Simulation summary

crystal	case	method	remark	passivation reaction energy (negative if exothermic) exchanging atoms with Ge and α-Ga (Fermi level at mid-gap of GaN) [eV]
Ga dangling bond (backed by three N) with Ge in place of the Ga near the interface of Al2SiO5 on GaN(0001)	0.8 Å into the GaN from interface 1, the Ga face, (0001), of GaN against Al2SiO5	HISS	one site in one model; a hybrid's energy for a metal is a doubtful reference; not checked against measurements	1.5